Simulation summary

We ran PBE0-D3(BJ)/SMD//B3LYP-D4 on Si-N bond breaking by OH⁻(aq) in SiCN modeled as a SiF<sub>3</sub>-N(CH<sub>3</sub>)<sub>2</sub> cluster (3 further explicit waters, etchant at 1 mol/L, associative path) (remark: this method missed its lab check) and found that its Gibbs energy of the reactant complex relative to the separated reactants (25 °C) is 36.0 kJ/mol, its Gibbs energy of the first transition state relative to the separated reactants (Si-O forms and H transfer, 25 °C) is 48.5 kJ/mol, its Gibbs energy of the first intermediate relative to the separated reactants (adduct, 25 °C) is -43.8 kJ/mol, its Gibbs energy of the second transition state relative to the separated reactants (H transfer, 25 °C) is -36.4 kJ/mol, its Gibbs energy of the second intermediate relative to the separated reactants (adduct, 25 °C) is -52.6 kJ/mol and its Gibbs energy of the third transition state relative to the separated reactants (2 H transfers, 25 °C) is -48.5 kJ/mol.
When the reaction of the F⁻ anion with Sn(OH)<sub>3</sub>–OSn(OH)<sub>3</sub> (model compound for SnO<sub>2</sub>) that cleaves the Sn–O linkage in water (4 further explicit waters, etchant at 1 mol/L, a path on which the metal first binds the new group) is calculated with LC-ωPBE-D3(BJ)/SMD//B3LYP-D4 (remark: this method missed its lab check; includes the metal's uptake of water; the metal may hold too few waters; forms with a further bridge, which can be much lower, were left out), the Gibbs energy of the reactant complex relative to the separated reactants (25 °C) is -92.1 kJ/mol, the Gibbs energy of the first transition state relative to the separated reactants (Sn-F forms, 25 °C) is -60.8 kJ/mol, the Gibbs energy of the intermediate relative to the separated reactants (with the bond whole and a new group other than water on the metal, 25 °C) is -129.0 kJ/mol, the Gibbs energy of the second transition state relative to the separated reactants (Sn-O breaks, 25 °C) is -73.8 kJ/mol and the Gibbs energy of the product complex relative to the separated reactants (25 °C) is -105.1 kJ/mol.
We ran ωB97M-V/C-PCM//B3LYP-D4 on the wet-etch step in which HF<sub>2</sub>⁻, with NH<sub>4</sub>⁺ present, breaks the Si-Si bond of SiF<sub>2</sub>-Si on an edge of a ten-atom silicon cluster terminated by H (cluster model of the (100) Si face), in aqueous solution (3 further explicit waters, etchant at 1 mol/L, its parts already together, associative path) (remark: this method missed its lab check) and found that its Gibbs energy of the reactant complex relative to the separated reactants (25 °C) is 32.6 kJ/mol, its Gibbs energy of the first transition state relative to the separated reactants (Si-F forms, 25 °C) is 35.4 kJ/mol, its Gibbs energy of the first intermediate relative to the separated reactants (adduct, 25 °C) is 11.6 kJ/mol, its Gibbs energy of the second intermediate relative to the separated reactants (with the bond broken and a new group on the center, 25 °C) is 43.1 kJ/mol, its Gibbs energy of the third transition state relative to the separated reactants (Si-O forms and H transfer, 25 °C) is 54.1 kJ/mol and its Gibbs energy of the product complex relative to the separated reactants (25 °C) is -111.6 kJ/mol.
We ran ωB97M-V/SMD//B3LYP-D4 on the cleavage of the In–As bond by HF in water for the In(OH)<sub>2</sub>(H<sub>2</sub>O)-AsH<sub>2</sub> cluster model of InAs (2 further explicit waters, etchant at 1 mol/L, a path on which the metal first binds the new group) (remark: this method missed its lab check; includes the metal's uptake of water; the metal may hold too few waters) and found that its Gibbs energy of the reactant complex relative to the separated reactants (25 °C) is -17.5 kJ/mol, its Gibbs energy of the first transition state relative to the separated reactants (In-F forms, 25 °C) is 4.2 kJ/mol, its Gibbs energy of the first intermediate relative to the separated reactants (with the bond whole and a new group other than water on the metal, 25 °C) is -33.0 kJ/mol, its Gibbs energy of the second transition state relative to the separated reactants (2 H transfers, 25 °C) is 69.6 kJ/mol, its Gibbs energy of the second intermediate relative to the separated reactants (with the bond whole and a new group other than water on the metal, 25 °C) is 17.5 kJ/mol and its Gibbs energy of the third transition state relative to the separated reactants (In-As breaks, 25 °C) is 22.8 kJ/mol.
When Si–N bond scission by aqueous HF/HCl in the SiN_x model cluster SiH(OH)<sub>2</sub>-NHSiH<sub>3</sub> (3 further explicit waters, etchant at 1 mol/L, its parts already together, associative path) is calculated with ωB97M-V/C-PCM//B3LYP-D4 (remark: this method missed its lab check), the Gibbs energy of the reactant complex relative to the separated reactants (25 °C) is -0.6 kJ/mol, the Gibbs energy of the first transition state relative to the separated reactants (Si-F forms and H transfer, 25 °C) is 17.8 kJ/mol, the Gibbs energy of the intermediate relative to the separated reactants (adduct, 25 °C) is -24.4 kJ/mol, the Gibbs energy of the second transition state relative to the separated reactants (Si-N breaks, 25 °C) is -23.4 kJ/mol and the Gibbs energy of the product complex relative to the separated reactants (25 °C) is -85.7 kJ/mol.
When the cleavage of the Si–N bond in the silicon nitride model cluster Si(NHSiH<sub>3</sub>)<sub>2</sub>(NH<sub>2</sub>)-NHSiH<sub>3</sub> by aqueous OH⁻ in the presence of N(CH<sub>3</sub>)<sub>4</sub>⁺ (3 further explicit waters, etchant at 1 mol/L, its parts already together, associative path) is calculated with ωB97M-V/C-PCM//B3LYP-D4 (remark: this method missed its lab check), the Gibbs energy of the reactant complex relative to the separated reactants (25 °C) is 24.0 kJ/mol, the Gibbs energy of the first transition state relative to the separated reactants (Si-O forms, 25 °C) is 47.3 kJ/mol, the Gibbs energy of the first intermediate relative to the separated reactants (adduct, 25 °C) is 20.8 kJ/mol, the Gibbs energy of the second transition state relative to the separated reactants (H transfer, 25 °C) is 52.3 kJ/mol, the Gibbs energy of the second intermediate relative to the separated reactants (adduct, 25 °C) is 46.6 kJ/mol and the Gibbs energy of the product complex relative to the separated reactants (25 °C) is -28.0 kJ/mol.
We ran LC-ωPBE-D3(BJ)/SMD//B3LYP-D4 on Si–H bond cleavage by water, assisted by aqueous NH<sub>3</sub>, in Si(SiH<sub>3</sub>)(OH)<sub>2</sub>-H (a cluster model of Si) (3 further explicit waters, etchant at 1 mol/L, associative path) (remark: this method missed its lab check) and found that its Gibbs energy of the reactant complex relative to the separated reactants (25 °C) is 12.5 kJ/mol, its Gibbs energy of the first transition state relative to the separated reactants (Si-O forms and H transfer, 25 °C) is 47.5 kJ/mol, its Gibbs energy of the intermediate relative to the separated reactants (adduct, 25 °C) is 41.4 kJ/mol, its Gibbs energy of the second transition state relative to the separated reactants (Si-H breaks and H transfer, 25 °C) is 69.5 kJ/mol and its Gibbs energy of the product complex relative to the separated reactants (25 °C) is -72.0 kJ/mol.
We ran LC-ωPBE-D3(BJ)/SMD//B3LYP-D4 on the aqueous cleavage of the Mo-O bond of MoO2(OH)-OMoO2OH (a cluster model of MoO3) by HCl (3 further explicit waters, etchant at 1 mol/L, its parts already together, a path on which the metal first binds the new group) (remark: this method missed its lab check; includes the metal's uptake of water; the metal may hold too few waters; forms with a further bridge, which can be much lower, were left out) and found that its Gibbs energy of the reactant complex relative to the separated reactants (25 °C) is -9.2 kJ/mol, its Gibbs energy of the first transition state relative to the separated reactants (Mo-Cl forms, 25 °C) is 9.4 kJ/mol, its Gibbs energy of the intermediate relative to the separated reactants (with the bond whole and a new group other than water on the metal, 25 °C) is -16.5 kJ/mol, its Gibbs energy of the second transition state relative to the separated reactants (Mo-O breaks and H transfer, 25 °C) is 27.5 kJ/mol and its Gibbs energy of the product complex relative to the separated reactants (25 °C) is 8.4 kJ/mol.
When Ga–O bond cleavage in GaCl<sub>2</sub>(H<sub>2</sub>O)-OGa(OH)<sub>2</sub>(H<sub>2</sub>O) (a cluster model of Ga<sub>2</sub>O<sub>3</sub>) by H<sub>2</sub>O<sub>2</sub> in aqueous solution with the reagent's O–O bond left intact (3 further explicit waters, etchant at 1 mol/L, a path on which the metal first binds the new group) is calculated with LC-ωPBE-D3(BJ)/SMD//B3LYP-D4 (remark: this method missed its lab check; includes the metal's uptake of water; the metal may hold too few waters; forms with a further bridge, which can be much lower, were left out), the Gibbs energy of the reactant complex relative to the separated reactants (25 °C) is -2.4 kJ/mol, the Gibbs energy of the first transition state relative to the separated reactants (Ga-O forms and H transfer, 25 °C) is 31.0 kJ/mol, the Gibbs energy of the intermediate relative to the separated reactants (with the bond whole and a new group other than water on the metal, 25 °C) is 0.2 kJ/mol, the Gibbs energy of the second transition state relative to the separated reactants (Ga-O breaks, 25 °C) is 40.7 kJ/mol and the Gibbs energy of the product complex relative to the separated reactants (25 °C) is 19.2 kJ/mol.
We ran ωB97M-V/SMD//B3LYP-D4 on aqueous-phase Si–N bond breaking by H<sub>3</sub>PO<sub>4</sub> in silicon nitride modeled by the Si(OH)<sub>3</sub>-NHSiH<sub>3</sub> cluster (no further explicit waters, etchant at 1 mol/L, associative path) (remark: this method missed its lab check) and found that its Gibbs energy of the reactant complex relative to the separated reactants (25 °C) is 19.1 kJ/mol, its Gibbs energy of the first transition state relative to the separated reactants (Si-O forms, 25 °C) is 31.1 kJ/mol, its Gibbs energy of the intermediate relative to the separated reactants (adduct, 25 °C) is -6.2 kJ/mol, its Gibbs energy of the second transition state relative to the separated reactants (Si-N breaks, 25 °C) is 5.1 kJ/mol and its Gibbs energy of the product complex relative to the separated reactants (25 °C) is -44.3 kJ/mol.
When Si-O bond scission in Si(OSiH<sub>3</sub>)(CH<sub>3</sub>)<sub>2</sub>-OSiH<sub>3</sub> (low-k SiCOH cluster model) by aqueous OH⁻ in the presence of N(CH<sub>3</sub>)<sub>4</sub>⁺ (3 further explicit waters, etchant at 1 mol/L, its parts already together, associative path) is calculated with ωB97M-V/C-PCM//B3LYP-D4 (remark: this method missed its lab check), the Gibbs energy of the reactant complex relative to the separated reactants (25 °C) is 34.2 kJ/mol, the Gibbs energy of the first transition state relative to the separated reactants (Si-O forms, 25 °C) is 53.2 kJ/mol, the Gibbs energy of the intermediate relative to the separated reactants (adduct, 25 °C) is 34.2 kJ/mol, the Gibbs energy of the second transition state relative to the separated reactants (Si-O breaks, 25 °C) is 46.0 kJ/mol and the Gibbs energy of the product complex relative to the separated reactants (25 °C) is -12.4 kJ/mol.
When the TiF<sub>3</sub>-NHTi(OH)<sub>3</sub> + H<sub>3</sub>PO<sub>4</sub> reaction in water (Ti–N cleavage, cluster model of an oxidized Ti nitride surface) (3 further explicit waters, etchant at 1 mol/L, a path on which the metal first binds the new group) is calculated with r²SCAN-D4/SMD//B3LYP-D4 (remark: this method missed its lab check; includes the metal's uptake of water; the metal may hold too few waters; forms with a further bridge, which can be much lower, were left out), the Gibbs energy of the reactant complex relative to the separated reactants (25 °C) is -78.5 kJ/mol, the Gibbs energy of the first transition state relative to the separated reactants (Ti-O forms, 25 °C) is -64.6 kJ/mol, the Gibbs energy of the intermediate relative to the separated reactants (with the bond whole and a new group other than water on the metal, 25 °C) is -106.5 kJ/mol and the Gibbs energy of the product complex relative to the separated reactants (25 °C) is -169.0 kJ/mol.
When acid-hydrolytic Ge-H bond rupture in the GeH<sub>2</sub>(SiH<sub>3</sub>)-H cluster of SiGe with H<sub>3</sub>O⁺ in water (3 further explicit waters, etchant at 1 mol/L, direct path with no adduct) is calculated with ωB97M-V/SMD//B3LYP-D4 (remark: this method missed its lab check), the Gibbs energy of the reactant complex relative to the separated reactants (25 °C) is 33.9 kJ/mol, the Gibbs energy of the transition state relative to the separated reactants (Ge-O forms, Ge-H breaks and 2 H transfers, 25 °C) is 147.9 kJ/mol and the Gibbs energy of the product complex relative to the separated reactants (25 °C) is 29.7 kJ/mol.
We ran r²SCAN-D4/SMD//B3LYP-D4 on Zr-O bond breaking by H2O in the water-solvated Zr(OH)<sub>3</sub>-OZr(OH)<sub>3</sub> cluster model of ZrO<sub>2</sub> (6 further explicit waters, in pure water, hydrolysis) (remark: this method missed its lab check; includes the metal's uptake of water; the metal may hold too few waters; forms with a further bridge, which can be much lower, were left out) and found that its Gibbs energy of the reactant complex relative to the separated reactants (25 °C) is -96.7 kJ/mol, its Gibbs energy of the transition state relative to the separated reactants (Zr-O breaks, 25 °C) is -58.8 kJ/mol and its Gibbs energy of the product complex relative to the separated reactants (25 °C) is -71.2 kJ/mol.
When the aqueous cleavage of the Si-C bond of Si(OH)3-CH3 (a cluster model of a low-k organosilicate) by F⁻ (1 further explicit water, etchant at 1 mol/L, associative path) is calculated with LC-ωPBE-D3(BJ)/SMD//B3LYP-D4 (remark: this method missed its lab check; with so few waters the separated reactants lie too high, so the etchant seems too reactive), the Gibbs energy of the reactant complex relative to the separated reactants (25 °C) is -6.6 kJ/mol, the Gibbs energy of the first transition state relative to the separated reactants (Si-F forms, 25 °C) is 23.3 kJ/mol, the Gibbs energy of the intermediate relative to the separated reactants (adduct, 25 °C) is 17.7 kJ/mol, the Gibbs energy of the second transition state relative to the separated reactants (Si-C breaks and 2 H transfers, 25 °C) is 143.2 kJ/mol and the Gibbs energy of the product complex relative to the separated reactants (25 °C) is -84.0 kJ/mol.
We ran PBE0-D3(BJ)/SMD//B3LYP-D4 on the cleavage of the Zr–O bond by H<sub>3</sub>PO<sub>4</sub> in water for the Zr(OH)<sub>2</sub>F-OZr(OH)<sub>3</sub> cluster model of ZrO<sub>2</sub> (3 further explicit waters, etchant at 1 mol/L, a path on which the metal first binds the new group) (remark: this method missed its lab check; includes the metal's uptake of water; the metal may hold too few waters; forms with a further bridge, which can be much lower, were left out) and found that its Gibbs energy of the reactant complex relative to the separated reactants (25 °C) is -78.4 kJ/mol, its Gibbs energy of the first transition state relative to the separated reactants (Zr-O forms, 25 °C) is -74.7 kJ/mol, its Gibbs energy of the first intermediate relative to the separated reactants (with the bond whole and a new group other than water on the metal, 25 °C) is -107.1 kJ/mol, its Gibbs energy of the second transition state relative to the separated reactants (H transfer, 25 °C) is -93.5 kJ/mol, its Gibbs energy of the second intermediate relative to the separated reactants (with the bond whole and a new group other than water on the metal, 25 °C) is -96.7 kJ/mol and its Gibbs energy of the third transition state relative to the separated reactants (Zr-O breaks, 25 °C) is -70.4 kJ/mol.
We ran PBE0-D3(BJ)/SMD//B3LYP-D4 on Si–N bond cleavage in SiF<sub>3</sub>-N(CH<sub>3</sub>)SiH<sub>3</sub> (a cluster model of SiCN) by HF together with H<sub>3</sub>O⁺ in aqueous solution (3 further explicit waters, etchant at 1 mol/L, its parts already together, associative path) (remark: this method missed its lab check) and found that its Gibbs energy of the reactant complex relative to the separated reactants (25 °C) is 32.8 kJ/mol, its Gibbs energy of the first transition state relative to the separated reactants (Si-F forms and H transfer, 25 °C) is 56.1 kJ/mol, its Gibbs energy of the first intermediate relative to the separated reactants (adduct, 25 °C) is 35.2 kJ/mol, its Gibbs energy of the second intermediate relative to the separated reactants (adduct, 25 °C) is -22.5 kJ/mol and its Gibbs energy of the product complex relative to the separated reactants (25 °C) is -72.6 kJ/mol.
When the Ge-Ge bond oxidation of GeH(GeH<sub>3</sub>)(OH)-GeH<sub>3</sub> (germanium cluster model) by H<sub>2</sub>O<sub>2</sub> with HF in aqueous solution (3 further explicit waters, etchant at 1 mol/L, its parts already together, multistep oxidation) is calculated with LC-ωPBE-D3(BJ)/SMD//B3LYP-D4 (remark: this method missed its lab check), the Gibbs energy of the reactant complex relative to the separated reactants (25 °C) is 13.4 kJ/mol, the Gibbs energy of the intermediate relative to the separated reactants (adduct, 25 °C) is 23.1 kJ/mol, the Gibbs energy of the second transition state relative to the separated reactants (Ge-O forms, Ge-Ge breaks, O-O breaks and H transfer, 25 °C) is 154.1 kJ/mol and the Gibbs energy of the product complex relative to the separated reactants (25 °C) is -363.2 kJ/mol.
When the aqueous cleavage of the Si-O bond of Si(CH2CH2CF3)(CH3)2-OSiH3 (a cluster model of a silylated oxide or low-k film) by HF2⁻ (3 further explicit waters, etchant at 1 mol/L, associative path) is calculated with ωB97M-V/SMD//B3LYP-D4 (remark: this method missed its lab check), the Gibbs energy of the reactant complex relative to the separated reactants (25 °C) is 35.2 kJ/mol, the Gibbs energy of the first transition state relative to the separated reactants (Si-F forms and 2 H transfers, 25 °C) is 84.4 kJ/mol, the Gibbs energy of the intermediate relative to the separated reactants (adduct, 25 °C) is 74.3 kJ/mol, the Gibbs energy of the second transition state relative to the separated reactants (Si-O breaks and H transfer, 25 °C) is 79.2 kJ/mol and the Gibbs energy of the product complex relative to the separated reactants (25 °C) is 28.2 kJ/mol.
When the silicon nitride wet-etch step in which aqueous H<sub>3</sub>O⁺ breaks the Si-N bond of the model cluster Si(NH<sub>2</sub>)<sub>3</sub>-NH<sub>2</sub> by acid hydrolysis (6 further explicit waters, etchant at 1 mol/L, associative path) is calculated with ωB97M-V/C-PCM//B3LYP-D4 (remark: this method missed its lab check), the Gibbs energy of the reactant complex relative to the separated reactants (25 °C) is -25.8 kJ/mol, the Gibbs energy of the first transition state relative to the separated reactants (Si-O forms, 25 °C) is -1.5 kJ/mol, the Gibbs energy of the first intermediate relative to the separated reactants (adduct, 25 °C) is -23.0 kJ/mol, the Gibbs energy of the second intermediate relative to the separated reactants (adduct, 25 °C) is -7.5 kJ/mol, the Gibbs energy of the third intermediate relative to the separated reactants (adduct, 25 °C) is -84.4 kJ/mol and the Gibbs energy of the fourth transition state relative to the separated reactants (Si-N breaks, 25 °C) is -57.3 kJ/mol.
We ran r²SCAN-D4/SMD//B3LYP-D4 on the aqueous-phase reaction of H<sub>3</sub>PO<sub>4</sub>, aided by H<sub>3</sub>O⁺, with the silicon nitride model compound Si(OH)<sub>2</sub>F-NHSiH<sub>3</sub> to break the Si–N bond (3 further explicit waters, etchant at 1 mol/L, its parts already together, associative path) (remark: this method missed its lab check) and found that its Gibbs energy of the reactant complex relative to the separated reactants (25 °C) is 20.3 kJ/mol, its Gibbs energy of the first transition state relative to the separated reactants (Si-O forms, 25 °C) is 29.0 kJ/mol, its Gibbs energy of the intermediate relative to the separated reactants (adduct, 25 °C) is 5.9 kJ/mol, its Gibbs energy of the second transition state relative to the separated reactants (Si-N breaks and 2 H transfers, 25 °C) is 18.9 kJ/mol and its Gibbs energy of the product complex relative to the separated reactants (25 °C) is -41.5 kJ/mol.
We ran LC-ωPBE-D3(BJ)/SMD//B3LYP-D4 on Si–O bond cleavage in Si(OH)<sub>3</sub>-OSiH<sub>3</sub> (a cluster model of SiO<sub>2</sub>) by H<sub>3</sub>PO<sub>4</sub> together with H<sub>3</sub>O⁺ in aqueous solution (3 further explicit waters, etchant at 1 mol/L, its parts already together, associative path) (remark: this method missed its lab check) and found that its Gibbs energy of the reactant complex relative to the separated reactants (25 °C) is 20.3 kJ/mol, its Gibbs energy of the first transition state relative to the separated reactants (Si-O forms and 2 H transfers, 25 °C) is 68.5 kJ/mol, its Gibbs energy of the first intermediate relative to the separated reactants (adduct, 25 °C) is 52.5 kJ/mol, its Gibbs energy of the second transition state relative to the separated reactants (H transfer, 25 °C) is 73.0 kJ/mol, its Gibbs energy of the second intermediate relative to the separated reactants (adduct, 25 °C) is 65.3 kJ/mol and its Gibbs energy of the third transition state relative to the separated reactants (Si-O breaks and H transfer, 25 °C) is 70.7 kJ/mol.
We ran ωB97M-V/SMD//B3LYP-D4 on the cleavage of the W–O bond by HBr in water for the WO<sub>2</sub>(OH)-OWO<sub>2</sub>OH cluster model of WO<sub>3</sub> (3 further explicit waters, etchant at 1 mol/L, its parts already together, a path on which the metal first binds the new group) (remark: this method missed its lab check; includes the metal's uptake of water; the metal may hold too few waters; forms with a further bridge, which can be much lower, were left out) and found that its Gibbs energy of the reactant complex relative to the separated reactants (25 °C) is -20.9 kJ/mol, its Gibbs energy of the first transition state relative to the separated reactants (W-Br forms, 25 °C) is -14.3 kJ/mol, its Gibbs energy of the first intermediate relative to the separated reactants (with the bond whole and a new group other than water on the metal, 25 °C) is -40.2 kJ/mol, its Gibbs energy of the second transition state relative to the separated reactants (2 H transfers, 25 °C) is 18.6 kJ/mol, its Gibbs energy of the second intermediate relative to the separated reactants (with the bond whole and a new group other than water on the metal, 25 °C) is -20.1 kJ/mol and its Gibbs energy of the third transition state relative to the separated reactants (W-O breaks, 25 °C) is 13.5 kJ/mol.
When the HF-mediated oxidation of the Si-H linkage of cluster SiH<sub>2</sub>(GeH<sub>3</sub>)-H (SiGe model) by H<sub>2</sub>O<sub>2</sub> in H2O (3 further explicit waters, etchant at 1 mol/L, its parts already together, multistep oxidation) is calculated with LC-ωPBE-D3(BJ)/SMD//B3LYP-D4 (remark: this method missed its lab check), the Gibbs energy of the reactant complex relative to the separated reactants (25 °C) is 23.1 kJ/mol, the Gibbs energy of the first transition state relative to the separated reactants (Si-O forms and 4 H transfers, 25 °C) is 116.9 kJ/mol, the Gibbs energy of the intermediate relative to the separated reactants (adduct, 25 °C) is 111.9 kJ/mol, the Gibbs energy of the second transition state relative to the separated reactants (H-O forms, Si-H breaks and O-O breaks, 25 °C) is 160.1 kJ/mol and the Gibbs energy of the product complex relative to the separated reactants (25 °C) is -401.2 kJ/mol.